Computed values

| Formula | Symmetry | System | Theory | Remark | Result |
|---|---|---|---|---|---|
| bare Ru(0001) | - | reaction Ru(PhEt)(Et-chd) → Ru(PhEt)* + Et-chd* (Ru(PhEt)(Et-chd) = (1-ethyl-1,4-cyclohexadiene)(ethylbenzene)ruthenium) at a full inhibitor layer of butanethiol (bound by BuSH → C4H9S* + ½ H2; 5.7 per nm²), 1.57 nm² cell | r2SCAN+rVV10 | not checked against measurements; a surface atom is drawn up, over an unknown barrier; from a constrained structure, not a true saddle; its electronic state is in doubt | apparent activation energy relative to the separated reactants 7.39 eV; activation barrier from the adsorbed state 7.96 eV; shift of the transition-state energy by the inhibitor, inhibited less uninhibited surface, each at its best site 9.49 eV |
| AbA-BcB-CbC-stacked MoS2/WS2/MoS2 heterotrilayer (bottom layer first) | - | stacking sequence read from the bottom up, capital letters denote anions, lattice-matched by strain | rev-vdW-DF2 | not checked against measurements | E_v vs. top-surface vacuum level -5.525 eV; energy of the conduction band bottom with the top-side vacuum level set to zero -4.480 eV |
| AlH2Cl* on Ir(111) | - | - | r2SCAN+rVV10//rev-vdW-DF2 | the same calculation in rev-vdW-DF2 missed its lab check; a bond is so stretched that an adsorbate may be little more than its pieces | energy of adsorption (negative = exothermic) -4.77 eV; formation energy E_f with respect to solid aluminum and gaseous HCl and H2 -4.87 eV |
| H-covered Si0.5Ge0.5(001)-2×1, strained to the lattice of Si (−2.0%) | - | reaction Si2H6(g) + H* → SiH3* + SiH4(g) (exchange with a surface group; the molecule's Si atom gives one of its own H atoms to the leaving group, and takes the surface's) at a surface Si atom, 2.36 nm² cell | rev-vdW-DF2//r2SCAN+rVV10 | not checked against measurements; one random arrangement of the alloy | energy of adsorption before reaction, with negative values for bound states -0.35 eV; E_rxn (separated products vs. separated reactants) -0.32 eV; E(adsorbed products) − E(separated reactants), before desorption -0.47 eV; desorption energy of the gas-phase product 0.14 eV |
| Pd3Ga7 | Im-3m | r2SCAN structure | r2SCAN+SOC | - | ρ₀λ figure of merit in the constant-mean-free-path approximation 17.6 ×10⁻¹⁶ Ω m² |
| e + CoI(CO)2 → I + Co(CO)2+ + 2e (dissociative ionization, gas phase) | - | - | B2GP-PLYP-D3(BJ)//ωB97X-D3(BJ) | not checked against measurements | thermochemical threshold E_th(0 K) 9.64 eV |
| the gas-phase dissociation RhF2(NH2) → RhF(NH2) + F | - | - | B2GP-PLYP-D3(BJ)//ωB97X-D3(BJ) | not checked against measurements; a ground state's spin is unsure | BDE(0 K) 3.44 eV |
| amorphous La2Si2O7 with one added Li atom | - | net charge +1, mean of the cells | DD-PBE0 on r2SCAN geometries | not checked against measurements; a learned potential made the glass | barrier for 10 Å migration out of its deepest site 1.39 eV |
| gaseous SiHMe(OEt) | - | name: ethoxohydrido(methyl)silicon | ωB97M-V//ωB97X-D3(BJ) | - | energy change of the cation on relaxation from the neutral geometry -1.18 eV; negative-ion energy change on relaxing from the neutral's geometry -0.67 eV |
| H2O2 adsorbed on Si(100)-(2×1), with one OH and one H on each dimer, and every OH on the same side of the row | - | coverage 0.85 per nm², intact | r2SCAN+rVV10 | at best metastable, as a reacted form is lower in r2SCAN+rVV10 | shortest H···O hydrogen-bond distance in O-H···O, adsorbate as donor 1.69 Å; largest change in O–H bond distance upon adsorption 0.024 Å; largest change in O-O bond length on adsorption 0.003 Å |
| clean (010) face of orthorhombic NiSi (Pnma, shortest axis b) | - | Cl atom (bonded to Mo, and to Ni of the surface) of intact adsorbed MoO2Cl2, adsorbate coverage of 0.89 per nm² | PBEsol ΔSCF on r2SCAN+rVV10 geometries | not checked against measurements; the thin slab distorts; the surface is metastable, as it has a lower form | ΔE_B(Cl 2p3/2) relative to Mo-bonded Cl in MoO2Cl2 gas with the surface's pre-adsorption work function added -3.15 eV |
| α-PbO2-type TiO2 with 2 Al for Ti and 2 Sb for Ti in 8 formula units | - | lowest arrangement found, stress-free | r2SCAN+rVV10 | this method missed its lab check; these methods wrongly put other TiO2 phases below rutile; the α-PbO2-type cell's phonons weren't tested | E − E_rutile 36.1 meV per formula unit |
| Pbca ZrO2 with 6.25% Sn cation-site substitution and 3.12% uncompensated O-site vacancies | - | fully relaxed Zr30Sn2O62 supercell, one special quasi-random structure | DFT-LDA | not checked against measurements | min(a_pc, b_pc, c_pc) 4.966 Å; intermediate-length cell edge in the pseudocubic setting 5.056 Å; largest pseudocubic lattice parameter 5.218 Å |
| orthorhombic HfO2 | Pca21, No. 29 | O_i–H_i complex, charge 0, spin 1/2, about C1 symmetry, nucleus: Hf with 7 O at 2.02 to 2.24 Å, 2.08 Å from the atom with the most spin | HSE | this charge is never the stable one; the electron may be partly the host's own; the isotropic part lacks core polarization | isotropic hyperfine coupling constant of ¹⁷⁷Hf -23.0 MHz; dipolar ¹⁷⁷Hf hyperfine coupling constant T (A∥ = a_iso + 2T) -0.57 MHz |
| bare Cu(111) facet | - | reaction Ti(NMe2)4 → Ti(NMe2)3* + NMe2* (dissociative adsorption), 0.88 nm² surface cell | r2SCAN+rVV10 | crowded by its periodic images | R(Ti-N) in the transition-state geometry, bond broken 3.20 Å; minimum possible magnitude of the imaginary frequency at the saddle point 137 cm-1 |
| SiO2 on (110) silicon | - | Si atom (bonded to 4 O at 1.59 to 1.62 Å; 3.4 Å from the defect's centre; 2.4 Å into the amorphous SiO2 from the interface) at interstitial H (charge -1; 0.1 Å into the Si from the interface) in a stack | PBEsol ΔSCF on HSE06 geometries | atoms' shifts narrowly missed their lab check; one small model of the interface; the frozen core made Si's shifts 12% too large in test molecules | Si 2p binding energy shift with respect to the same atom without the defect -0.74 eV; initial-state contribution to the Si 2p core-level shift relative to the same atom without the defect -0.71 eV; screening part of the defect-induced Si 2p core-level shift (same atom, with vs. without the defect) -0.03 eV |
| gas-phase dissociation HfEt(NMe2)3⁺ (rearranged) → Hf(NMe2)3 + C2H5⁺ | - | - | ωB97M-V//ωB97X-D3(BJ) | not checked against measurements | dissociation energy at 0 K 4.13 eV |
| tetragonal Os2Al3 | I4/mmm, No. 139 | random vacancies on the Os sublattice, defect-to-lattice-site ratio 6.0:100, corresponding to 15% of the osmium positions | GGA-PBEsol | - | atomic RMSD from ideal lattice sites 0.11 Å; largest principal strain against the perfect crystal at equal volume (in any cell, uncertain by up to 2 points) 0.8 % |
| amorphous In-Ga-Zn oxide (In:Ga:Zn = 1:3:2) | - | O atom (bonded to 1 In, 1 Ga and 1 Zn; 3.20 Å from the defect) at interstitial H (charge -1; as a hydroxyl; nearest metals Ga at 2.4 Å, Ga at 2.5 Å, Zn at 2.6 Å, Zn at 2.7 Å and In at 2.8 Å) | r²SCAN | not checked against measurements; a learned potential made the glass; metals trap two of the electrons, and in HSE06 such forms are almost never as stable as charge +1; without the cell's charged background, about 0.2 eV higher per unit of positive charge; with the core hole its sign may differ | initial-state contribution to the O 1s binding energy shift from the average over O atoms in the defect-free film -0.47 eV; initial-state oxygen 1s core-electron binding energy minus that of the same atom without the defect 0.14 eV |
| structurally amorphous Pt2Si | - | rapidly cooled from the liquid state | r2SCAN on PBEsol geometries | even the perfect host changes shape in PBEsol, so it may not keep this structure; a learned potential made the glass | approximate fraction of the projected DOS at the Fermi energy on Pt atoms 90 %; approximate fraction of the projected DOS at the Fermi energy on Si atoms 10 % |
| 78-degree asymmetric boundary joining the (1 -2 11) and (6 1 -11) faces of two Os2Al3-type Ru2Al3 grains | - | - | LAK + Landauer transport | the same calculation in r2SCAN missed its lab check on pure metals' clean boundaries; a form of nearly equal energy has another resistance | areal resistance 4.15 fΩ m²; 1 − T̄ for electrons incident from the (1 -2 11) grain (T̄ = mean transmission probability) 61.8 %; 1 − T̄ for electrons incident from the (6 1 -11) grain (T̄ = mean transmission probability) 66.8 %; ballistic Landauer conductance per unit area 0.1549 ×10¹⁵ S/m² |
| sigma-3 asymmetric tilt grain boundary (11 11 -1)/(115) with tilt axis [1-10] in fcc Al | - | - | LAK + Landauer transport | the same calculation in r2SCAN missed its lab check | areal resistance 0.249 fΩ m²; 1 − T̄ for electrons incident from the (11 11 -1) grain (T̄ = mean transmission probability) 23.5 %; 1 − T̄ for electrons incident from the (115) grain (T̄ = mean transmission probability) 27.8 %; ballistic Landauer conductance per unit area 1.029 ×10¹⁵ S/m² |
| α-cristobalite SiO2(101) terminated by 4.9 non-geminal single silanol groups per nm² | - | reaction Hf-O-H* + SiCl4 → Hf-O-SiCl3* + HCl (next cycle's ligand exchange; following O-H* + HfCl4 → O-HfCl3* + HCl and then O-HfCl3* + H2O → O-HfCl2(OH)* + HCl and then O-HfCl2(OH)* + H2O → O-HfCl(OH)2* + HCl and then O-HfCl(OH)2* + H2O → O-Hf(OH)3* + HCl; the grafted Hf is bonded to one O and one OH of the surface), 1.63 nm² surface cell | RPBE//r2SCAN+rVV10 | not checked against measurements | energy of adsorption before reaction, with negative values for bound states 0.47 eV; E_rxn (separated products vs. separated reactants) -0.10 eV; overall reaction energy at the best site found, separated reactants to separated products -0.16 eV; E(adsorbed products) − E(separated reactants), before desorption -0.27 eV; desorption energy of the gas-phase product 0.17 eV |
| amorphous In-Ga-Zn oxide (In:Ga:Zn = 5:1:6) | - | Zn atom (bonded to 4 O; to 5 O without the defect; 2.59 Å from the defect) at an O vacancy holding one H (charge +1; as H on metal; the missing O was bonded to 2 In and 2 Zn; nearest metals Zn at 2.2 Å, In at 2.2 Å, Zn at 2.6 Å, Zn at 2.6 Å and In at 2.7 Å) | LAK on r2SCAN geometries | such values missed their lab check; a learned potential made the glass | QCC C_Q for Zn-67 34.8 MHz |